According to r²SCAN, indium gallium aluminum arsenide (In2GaAl3As6) (P3m1) has a computed band-gap energy of 0.73 eV.
According to GGA-PBEsol, Na2BeGeSe3S (P1) has a computed band-gap energy of 2.12 eV.
According to SCAN0, SeF4 (P2_1) has a computed band-gap energy of 6.76 eV.
At the HISS level, the Ba-La-Ni-Bi compound BaLaNi2Bi2 (P-3m1) shows a computed band-gap energy of 0.00 eV.
According to HSE, CsNS3 (R3m) (remark: doubtful: the cell may not be fully relaxed) has a computed band-gap energy of 0.86 eV.
According to r²SCAN, the Mg-Pt compound Mg2Pt (I4/mcm) has a computed band-gap energy of 0.00 eV.
According to evGW@r²SCAN, strontium bismuth tin oxide (SrBi2SnO6) (R3) (external pressure of 4 GPa) has a computed band-gap energy of 4.36 eV.
At the optB88-vdW level, titanium tantalum antimonide (Ti2TaSb) (P4/mmm) shows a computed band-gap energy of 0.00 eV.